- dolomite-type CaSn(BO₃)₂: HSE06 computed band gap 5.88 eV
- Ti7N8 (space group R3m): r2SCAN bulk modulus 259 GPa
- rhombohedral K₂BaO₂ (space group R3̄m, no. 166): r2SCAN+D4 volume 23.2 Å³ per atom
- triclinic Mg₇Be₈InS₁₆ (space group P1, no. 1), gap: own, wavelength: 589, thickness: 500: r2SCAN computed height of the onset of absorption above the band gap 0.29 eV, computed Kane energy of the transition across the least direct gap 0.04 eV, refractive index at 589 nm 2.37, birefringence at 589 nm 0.426
- K3LaF6 (space group P21/c): HSE06 computed band gap 8.36 eV
- tetragonal NaSc₅N₅ (space group P4/mmm, no. 123): r2SCAN (remark: the magnetic order is undecided) largest atomic moment 0.06 μB, magnetisation 0.06 T, size of the spin polarisation at Fermi level 32 %
- cubic PtSnGe (space group F4̄3m, no. 216): r2SCAN computed band gap 0.00 eV
- Mg2CdTe3 (space group Cc), Li on Mg's site: r2SCAN+rVV10, against HSE06's band edges defect's deepest level, from the nearer band edge 0.51 eV, defect's acceptor level, above the valence-band top 0.51 eV